Within r2SCAN+rVV10, a top Al atom (originally bonded to 5 F) carrying 2 C2H5 (the surface has 2 F fewer) on α-AlF<sub>3</sub>(11-20) slab (1.39 nm² cell) (remark: a state may be metastable) is found to have a QTAIM charge of the Al atom of 2.46 e, a Σq_Bader over the ligands of -1.46 e, an outward relaxation of the Al atom of 0.62 Å, a minimum bond length of the Al atom to the surface of 1.82 Å and a CN of Al to the surface (remaining bonds, excluding ligands) of 2.